Simulation summary

rVV10 run on orthorhombic ScBN2 (Amm2, No. 38) finished: formation energy per atom = -0.68 eV atom⁻¹
PET-OMAD-S (machine-learned potential) run on orthorhombic ZrNb7N8 (Cmmm, No. 65) finished: formation energy per atom = -1.28 eV atom⁻¹
WC run on In2PAs (R3m) finished: formation energy per atom = -0.20 eV atom⁻¹
DFT (PBE) run on GaAl3As3Sb (Ima2) (remark: doubtful: it includes the strain energy of another functional's geometry) finished: formation energy per atom = -0.35 eV atom⁻¹
MACE-MPA-0+D3(BJ) (machine-learned potential) run on monoclinic YSc2N3 (C2/m, No. 12) finished: formation energy per atom = -1.99 eV atom⁻¹
DFT (LDA) run on tetragonal ZrWC (P42/mcm, No. 132) (remark: doubtful: it includes the strain energy of another functional's geometry) finished: formation energy per atom = 0.02 eV atom⁻¹
rSCAN run on orthorhombic Ta2NbSi6 (C222, No. 21) (remark: doubtful: it includes the strain energy of another functional's geometry) finished: formation energy per atom = -0.48 eV atom⁻¹
rev-vdW-DF2 run on monoclinic HfPdS4 (P2/m, No. 10) finished: formation energy per atom = -1.02 eV atom⁻¹
DFT (PBEsol) run on orthorhombic In2GaN3 (Imm2, No. 44) (remark: doubtful) finished: formation energy per atom = -0.16 eV atom⁻¹
MACE-MPA-0 (machine-learned potential) run on tetragonal Ce2BiAlO6 (P4/mmm, No. 123) finished: formation energy per atom = -2.40 eV atom⁻¹
PBE+D4 run on rhombohedral In5PAs4 (R3m, No. 160) finished: formation energy per atom = -0.18 eV atom⁻¹
DFT (r2SCAN) run on orthorhombic TaNbO5 (Cmmm, No. 65) (remark: doubtful: it includes the strain energy of another functional's geometry) finished: formation energy per atom = -2.76 eV atom⁻¹
DFT (PBE) run on cubic CrRuCoGa (P-43m, No. 215) finished: formation energy per atom = -0.13 eV atom⁻¹
DFT (PBE) run on hexagonal Cs2Se (P63/mmc, No. 194) finished: formation energy per atom = -1.01 eV atom⁻¹
DFT (LDA) run on Sb4NI (P3m1) finished: formation energy per atom = 0.21 eV atom⁻¹
PET-MAD-S 1.6 (machine-learned potential) run on orthorhombic Ge5SSe4 (Immm, No. 71) finished: formation energy per atom = -0.14 eV atom⁻¹
DFT (PBEsol) run on Sn9Si7 (Pm) finished: formation energy per atom = 0.16 eV atom⁻¹
PBE+U run on orthorhombic NiZn3Fe8O16 (Pmm2, No. 25) finished: formation energy per atom = -1.70 eV atom⁻¹
DFT (PBEsol) run on BaRu2P2 (I4/mmm) finished: formation energy per atom = -0.98 eV atom⁻¹
rev-vdW-DF2 run on orthorhombic TaW2SnS8 (Pmm2, No. 25) (remark: doubtful: it includes the strain energy of another functional's geometry) finished: formation energy per atom = -0.72 eV atom⁻¹
DFT (PBE) run on tetragonal Ag2In2IClBr2 (P4mm, No. 99) finished: formation energy per atom = -0.53 eV atom⁻¹
PET-OMat-S (machine-learned potential) run on rhombohedral YSc3InN5 (R3m, No. 160) finished: formation energy per atom = -1.45 eV atom⁻¹
DFT (PBE) run on orthorhombic ScNiSn (Pnma, No. 62) finished: formation energy per atom = -0.63 eV atom⁻¹
PET-OMat-S (machine-learned potential) run on hexagonal TiZrC2 (P63mc, No. 186) finished: formation energy per atom = -0.36 eV atom⁻¹
DFT (PBE) run on InGaTe2 (R-3m) finished: formation energy per atom = -0.26 eV atom⁻¹
DFT (PBE) run on cubic IrIn6Si2O8 (Fm-3m, No. 225) finished: formation energy per atom = -1.57 eV atom⁻¹
DFT (r2SCAN) run on rhombohedral SrAl2ZrO6 (R32, No. 155) finished: formation energy per atom = -3.34 eV atom⁻¹
DFT (PBEsol) run on Pd5Ge2 (R-3m) finished: formation energy per atom = -0.43 eV atom⁻¹
DFT (r2SCAN) run on monoclinic ScRh6C2Te2 (Pm, No. 6) (remark: doubtful: it includes the strain energy of another functional's geometry) finished: formation energy per atom = -0.06 eV atom⁻¹
DFT (r2SCAN) run on monoclinic SnPtSe4 (P21/m, No. 11) (remark: doubtful: it includes the strain energy of another functional's geometry) finished: formation energy per atom = -0.44 eV atom⁻¹
DFT (PBE) run on orthorhombic Zr3Fe3SnSi5 (Immm, No. 71) finished: formation energy per atom = -0.60 eV atom⁻¹
DFT (PBEsol) run on trigonal HfMoCN (P3m1, No. 156) finished: formation energy per atom = -0.54 eV atom⁻¹